Calculated properties

[r2SCAN+rVV10] a 5-atom Ag cluster on W(110), with half a layer of O in threefold hollows (2×1), lowest heaped or upright form: shortest Ag-Ag distance within the cluster = 2.67 Å, shortest distance to a surface W atom = 2.81 Å, net Bader charge on the cluster = -0.16 e, net Hirshfeld spin moment on the cluster = 0.0 μB, adhesion energy against the free cluster frozen in this shape (positive if bound) = 5.68 eV
[DFT (PBEsol)] Rh(111)-supported Ag5 cluster, lowest-energy 3D or upright configuration: shortest Ag-Ag distance within the cluster = 2.74 Å, shortest distance to a surface Rh atom = 2.70 Å, net Bader charge on the cluster = 0.25 e, net Hirshfeld spin moment on the cluster = 0.0 μB, adhesion energy against the free cluster frozen in this shape (positive if bound) = 7.90 eV
[r2SCAN+rVV10] Ag_6 adsorbed on TMS-functionalized α-cristobalite SiO₂(101) (2.4 O-TMS and 2.4 OH groups per nm²), lowest-energy 3D or upright configuration (remark: may include a change of the surface itself; an atom lies within the surface): shortest Ag-Ag distance within the cluster = 2.64 Å, shortest distance to a surface H atom = 2.26 Å, net Bader charge on the cluster = 0.14 e, net Hirshfeld spin moment on the cluster = 0.0 μB, adhesion energy against the free cluster frozen in this shape (positive if bound) = 1.57 eV
[DFT (PBEsol)] a 6-atom Ag cluster on bare RuAl(110), lowest heaped or upright form: shortest Ag-Ag distance within the cluster = 2.72 Å, shortest distance to a surface Al atom = 2.60 Å, net Bader charge on the cluster = -0.92 e, net Hirshfeld spin moment on the cluster = 0.0 μB, adhesion energy against the free cluster frozen in this shape (positive if bound) = 8.60 eV